Si11 Sn1 in C222, orthorhombic, biaxially strained by +1.5% in the (001) plane
functional: PBEsol
density of states within about 0.4 eV of the Fermi energy: 0.366 states/eV per atom
average in-plane stress (tensile positive): 2.918 GPa

Hf3 O8 Si1 in P4̄3m, cubic, lattice parameters set to Hf₃TiO₈ values
functional: HSE06
theoretical lowest direct bandgap: 5.820 eV

lanthanum hexaboride in Pm3̄m, cubic
functional: PBEsol+SOC
remark: without LO-TO splitting
highest-frequency Γ mode without LO–TO splitting: 1287 1/cm
experimental value: highest zone-centre phonon 1258 cm⁻¹ (single crystal, A1g mode, highest of the Raman-active modes, Raman scattering)

Ge1 Ni1 Pt1 in Pm, monoclinic, biaxially strained by -1.6% in the (010) plane
functional: PET-OMat-S (machine-learned potential)
cell volume per atom: 14 Å³/atom